Calculated properties

PBEsol run on TiVNi2Si4 [P4/mmm], ordered, space group P4/mmm, 67% unlike pairs finished: cell volume per atom = 12.0 Å³ per atom